crystal & theory & remark & result \\
\hline
elementary step *Zn(C$_{2}$H$_{5}$) + *H → *Zn + *C$_{2}$H$_{6}$ over Mo(110) & harmonic transition-state theory on RPBE//rev-vdW-DF2 & only an estimate, as no saddle converged & log10 of the forward rate constant in site⁻¹ s⁻¹ at 200 °C and unit coverages -4.0; log10 of the forward rate constant in site⁻¹ s⁻¹ at 300 °C and unit coverages -1.3; log10 of the forward rate constant in site⁻¹ s⁻¹ at 400 °C and unit coverages 0.7; log10 of the site-normalized backward rate constant in s⁻¹ at unit coverages, 300 °C -0.6 \\
detachment of CH$_{3}$C(O)CHC(CH$_{2}$)O from the Ru adatom of Ru(CH$_{3}$C(O)CHC(CH$_{2}$)O)* on Ru(10$\bar{1}$1), with CH$_{3}$C(O)CHC(CH$_{2}$)O remaining on the surface & harmonic transition-state theory on rev-vdW-DF2 & this method missed its lab check on barriers & log10 of the forward rate constant in s⁻¹ at 200 °C 5.7; log10 of the forward rate constant in s⁻¹ at 300 °C 7.0; log10 of the forward rate constant in s⁻¹ at 400 °C 7.9; log10 of the site-normalized backward rate constant in s⁻¹ at unit coverages, 300 °C 4.8 \\